Simulation summary

Mn2Pd9Ag (P4/mmm), neutral Mn-on-Ag antisite, 48-atom cell, from the pure elements by SevenNet-0 (machine-learned potential) => E_f -0.90 eV
intermetallic NbCo4Ag (F-43m, No. 216), neutral silver vacancy, supercell of 24 atoms by DFT-PBEsol => density of states within about 0.4 eV of the Fermi energy 1.321 states/eV per atom, spin polarisation near the Fermi level -47.47 %, net spin magnetic moment per cell 13.12 Bohr magnetons, largest atomic spin magnetic moment 1.088 Bohr magnetons
Cd2HfSnO6 (cadmium hafnium tin oxide) (R3, No. 146) by DFT-r2SCAN => lattice parameter along the a axis 5.535 Å, c-axis lattice parameter 14.21 Å
Hg3Zn2Te5 (Imm2), (100) surface, 8.9 Å film by HSE12 (remark: doubtful: it includes the strain energy of another functional's geometry) => E_surf 0.17 J m⁻²
IrCs2FCl5(100) slab (I4mm, No. 107), 10.7 Å thick by HSE03 => theoretical band gap 0.81 eV
ordered BiSbS1.5Se1.5, tin atom occupying an antimony lattice site (6-fold site) in a sheet, 1 of 12 replaced by DFT-PBEsol (remark: doubtful) => electron affinity χ 4.80 eV
BiSBr (P21/m, No. 11), two-dimensional (2D) nanosheet, thickness of 3 layers by HISS => E_vac − E_VBM 7.29 eV
Al2GaAsSb2(010) slab (Cm, No. 8), 8.5 Å thick by DFT-HSE06 => E_vac − E_VBM 5.31 eV